Calculated properties

Calculations on Rh4NiAu (P4/mmm) with r²SCAN+rVV10 yield a volume of 13.7 Å³/atom.